Calculated properties

Calculations on an H atom (neighbours Zn at 1.56 Å (which has 3 O), In at 2.35 Å (6 O); nearest O at 2.66 and 2.67 Å) at interstitial H (charge -1; as H on metal; nearest metals Zn at 1.6 Å, In at 2.4 Å, Ga at 2.9 Å, In at 3.0 Å and In at 3.0 Å) in amorphous oxide with a metal composition of In:Ga:Zn = 4:1:1 with LAK on r²SCAN geometries (remark: such values missed their lab check, which had only other elements; a learned potential made the glass; usually not the lowest form at this charge) yield a quadrupole coupling C_Q of ²H of 0.067 MHz and a field-gradient asymmetry η of 0.22.
With r2SCAN, we obtain for an H atom (neighbours Ga at 1.65 Å (which has 4 O), In at 1.94 Å (5 O); nearest O at 2.35 and 2.48 Å; H at 2.05 Å) at an O vacancy holding two H (charge 0; as two H on metals; the missing O was bonded to 2 In and 2 Ga; nearest metals Ga at 2.2 Å, Ga at 2.2 Å, In at 2.3 Å, In at 2.8 Å and In at 3.4 Å) in amorphous In-Ga oxide (In:Ga = 1:1) (remark: such values missed their lab check, which had only other elements; a learned potential made the glass) a quadrupole coupling C_Q of ²H of 0.050 MHz and a field-gradient asymmetry η of 0.85.
Calculations on an H atom (of a hydroxyl; nearest O at 0.973 and 1.97 Å; its O has Zn at 1.88 Å (which has 4 O), Zn at 1.90 Å (3 O)) at interstitial H (charge -1; as a hydroxyl; nearest metals Zn at 2.4 Å, Zn at 2.4 Å, Ga at 2.5 Å, Zn at 2.9 Å and Zn at 3.1 Å) in amorphous GaZnO_x (Ga/Zn = 1/2) with r2SCAN (remark: such values missed their lab check, which had only other elements; a learned potential made the glass; metals trap two of the electrons, and in HSE06 such forms are almost never as stable as charge +1; includes a lasting rearrangement of the glass) yield a quadrupole coupling C_Q of ²H of 0.266 MHz and a field-gradient asymmetry η of 0.05.
Calculations on an H atom (neighbours Ga at 1.53 Å (which has 3 O); nearest O at 2.54 and 2.67 Å) at an O vacancy with two H 2.1 and 4.1 Å away (charge +2; as one H on metal and a hydroxyl; the missing O was bonded to 1 In and 2 Ga; the metals nearest to the vacant site are Ga at 2.4 Å, In at 2.5 Å, Ga at 2.6 Å, In at 3.2 Å and In at 3.3 Å) in amorphous oxide with a metal composition of In:Ga:Zn = 3:2:1 with HSE06 on r²SCAN geometries (remark: such values missed their lab check, which had only other elements; a learned potential made the glass) yield a quadrupole coupling C_Q of ²H of 0.090 MHz and a field-gradient asymmetry η of 0.02.
Calculations on an H atom (neighbours Ga at 1.69 Å (which has 3 O), In at 1.92 Å (4 O); nearest O at 2.68 and 2.74 Å) at an O vacancy with one H 3.2 Å away (charge -1; as H on metal; the missing O was bonded to 3 In and 1 Ga; the metals nearest to the vacant site are Zn at 1.4 Å, In at 1.8 Å, In at 2.3 Å, Ga at 3.0 Å and Ga at 3.5 Å) in InGaZnO4 (amorphous, low density, 5.53 g/cm³) with r2SCAN (remark: such values missed their lab check, which had only other elements; a learned potential made the glass; metals trap two of the electrons, and in HSE06 such forms are almost never as stable as charge +1; includes a lasting rearrangement of the glass) yield a quadrupole coupling C_Q of ²H of 0.062 MHz and a field-gradient asymmetry η of 0.35.
Calculations on an H atom (of a hydroxyl; nearest O at 0.987 and 1.68 Å; its O has Ga at 1.84 Å (which has 4 O), Zn at 2.03 Å (4 O)) at interstitial H (charge +1; as a hydroxyl; nearest metals Zn at 2.3 Å, Zn at 2.4 Å, Zn at 2.4 Å, Ga at 2.6 Å and Zn at 3.1 Å) in amorphous GaZnO_x (Ga/Zn = 1/5) with LAK on r²SCAN geometries (remark: such values missed their lab check, which had only other elements; a learned potential made the glass; includes a lasting rearrangement of the glass) yield a quadrupole coupling C_Q of ²H of 0.222 MHz and a field-gradient asymmetry η of 0.09.
Calculations on an H atom (of a hydroxyl; nearest O at 0.994 and 1.70 Å; its O has In at 2.24 Å (which has 3 O), In at 2.29 Å (5 O), In at 2.33 Å (7 O)) at interstitial H (charge -1; as a hydroxyl; nearest metals In at 2.6 Å, In at 2.6 Å, In at 2.6 Å, Ga at 2.8 Å and In at 2.9 Å) in amorphous InGaO_x (In/Ga = 2/1) with LAK on r²SCAN geometries (remark: such values missed their lab check, which had only other elements; a learned potential made the glass; it may ionize in a larger cell; metals trap two of the electrons, and in HSE06 such forms are almost never as stable as charge +1) yield a quadrupole coupling C_Q of ²H of 0.206 MHz and a field-gradient asymmetry η of 0.05.
Calculations on an H atom (neighbours In at 1.75 Å (which has 4 O); nearest O at 2.49 and 2.77 Å) at an O vacancy with one H 2.7 Å away (charge -1; as H on metal; the missing O was bonded to 3 In; the metals nearest to the vacant site are Ga at 1.6 Å, In at 2.1 Å, In at 2.1 Å, In at 2.2 Å and In at 3.9 Å) in amorphous oxide with a metal composition of In:Ga:Zn = 10:1:1 with r2SCAN (remark: such values missed their lab check, which had only other elements; a learned potential made the glass; it may ionize in a larger cell; metals trap two of the electrons, and in HSE06 such forms are almost never as stable as charge +1) yield a quadrupole coupling C_Q of ²H of 0.056 MHz and a field-gradient asymmetry η of 0.07.
With HSE06 on r²SCAN geometries, we obtain for an H atom (neighbours Ga at 1.63 Å (which has 4 O), Ga at 1.77 Å (4 O); nearest O at 2.44 and 2.53 Å) at interstitial H (charge -1; as H on metal; nearest metals Ga at 1.6 Å, Ga at 1.8 Å, Ga at 2.8 Å, In at 3.0 Å and Ga at 3.2 Å) in amorphous In-Ga-Zn oxide (In:Ga:Zn = 1:2:1) (remark: such values missed their lab check, which had only other elements; a learned potential made the glass; usually not the lowest form at this charge) a quadrupole coupling C_Q of ²H of 0.105 MHz and a field-gradient asymmetry η of 0.04.
Calculations on an H atom (of a hydroxyl; nearest O at 0.976 and 1.99 Å; its O has Ga at 1.92 Å (which has 5 O), Ga at 1.96 Å (3 O)) at interstitial H (charge -1; as a hydroxyl; nearest metals Ga at 2.4 Å, Ga at 2.5 Å, Ga at 2.7 Å, Ga at 2.9 Å and Ga at 3.2 Å) in Ga2O3 in the amorphous phase with r2SCAN (remark: such values missed their lab check, which had only other elements; a learned potential made the glass; metals trap two of the electrons; includes a lasting rearrangement of the glass) yield a quadrupole coupling C_Q of ²H of 0.264 MHz and a field-gradient asymmetry η of 0.05.
Calculations on an H atom (neighbours Ga at 1.57 Å (which has 3 O); nearest O at 2.73 and 2.74 Å) at interstitial H (charge -1; as H on metal; nearest metals Ga at 1.6 Å, Ga at 2.7 Å, Zn at 2.8 Å, Zn at 3.0 Å and Ga at 3.0 Å) in amorphous GaZnO_x (Ga/Zn = 2/1) with HSE06 on r²SCAN geometries (remark: such values missed their lab check, which had only other elements; a learned potential made the glass; usually not the lowest form at this charge; includes a lasting rearrangement of the glass) yield a quadrupole coupling C_Q of ²H of 0.071 MHz and a field-gradient asymmetry η of 0.07.
Calculations on an H atom (of a hydroxyl; nearest O at 0.981 and 2.07 Å; its O has Zn at 2.10 Å (which has 3 O), In at 2.30 Å (6 O), In at 2.36 Å (6 O)) at interstitial H (charge -1; as a hydroxyl; nearest metals In at 2.6 Å, Zn at 2.8 Å, In at 2.8 Å, In at 2.9 Å and In at 3.0 Å) in amorphous oxide with a metal composition of In:Ga:Zn = 3:1:1 with LAK on r²SCAN geometries (remark: such values missed their lab check, which had only other elements; a learned potential made the glass; it may ionize in a larger cell; metals trap two of the electrons, and in HSE06 such forms are almost never as stable as charge +1; includes a lasting rearrangement of the glass) yield a quadrupole coupling C_Q of ²H of 0.251 MHz and a field-gradient asymmetry η of 0.02.